1. NiPdW2 [Pmmm]: r²SCAN average DOS within approximately ±0.2 eV of the Fermi level 0.882 states/eV per atom, Fermi velocity averaged over the Fermi surface 3.584 10⁵ m/s
2. InLi [P4/mmm]: PBE+D3(BJ) average DOS within approximately ±0.2 eV of the Fermi level 0.281 states/eV per atom, Fermi velocity averaged over the Fermi surface 11.99 10⁵ m/s
3. L11 CuNi, (0001) biaxial strain, ε = +2%: LDA (remark: doubtful) average DOS within approximately ±0.2 eV of the Fermi level 0.884 states/eV per atom
4. NiTiGe2 [Pmn21]: LDA average DOS within approximately ±0.2 eV of the Fermi level 0.415 states/eV per atom
5. Sn2Ag [Fm-3m]: PBE (remark: doubtful) average DOS within approximately ±0.2 eV of the Fermi level 0.575 states/eV per atom, Fermi velocity averaged over the Fermi surface 9.934 10⁵ m/s
6. MnFe2Ni3 [P4/mmm], +1% biaxial strain in the (001) plane: PBEsol average DOS within approximately ±0.2 eV of the Fermi level 1.026 states/eV per atom, spin polarization near the Fermi level 22.51 %, largest local spin magnetic moment μ_spin 2.525 μ_B, strain energy per atom 2.012 meV per atom, mean in-plane normal stress in the tension-positive convention 2.992 GPa
7. AlCoMnSi [F-43m]: vdW-DF-C09 (remark: doubtful) average DOS within approximately ±0.2 eV of the Fermi level 0.749 states/eV per atom
8. Ba2HfTe4 [I4/mmm], +0.8% biaxial strain in the (001) plane: PBEsol (remark: doubtful) average DOS within approximately ±0.2 eV of the Fermi level 0.104 states/eV per atom
9. MoPI [P-6m2], P = 1.5 GPa: LDA average DOS within approximately ±0.2 eV of the Fermi level 0.614 states/eV per atom
10. AlGaAu [R-3m]: PBEsol average DOS within approximately ±0.2 eV of the Fermi level 0.283 states/eV per atom
11. CaCu5-type Ni5La [P6/mmm]: vdW-DF average DOS within approximately ±0.2 eV of the Fermi level 1.202 states/eV per atom
12. ZrHfN2 [P4/mmm], (001) biaxial strain, ε = -1%: PBEsol average DOS within approximately ±0.2 eV of the Fermi level 0.302 states/eV per atom, Fermi velocity averaged over the Fermi surface 10.22 10⁵ m/s, strain energy per atom 5.176 meV per atom, mean in-plane normal stress in the tension-positive convention -7.116 GPa
13. VN [P63/mmc]: r²SCAN+rVV10 average DOS within approximately ±0.2 eV of the Fermi level 0.374 states/eV per atom
14. Hf3ZrC3As [Pmmm]: LDA (VWN) average DOS within approximately ±0.2 eV of the Fermi level 0.236 states/eV per atom
15. Al2Ti4CN [P-3m1]: PBE average DOS within approximately ±0.2 eV of the Fermi level 0.457 states/eV per atom
16. TaRuBa2O6 [P4/mmm], (001) biaxial strain, ε = +3%: SCAN average DOS within approximately ±0.2 eV of the Fermi level 0.489 states/eV per atom, largest local spin magnetic moment μ_spin 0.000 μ_B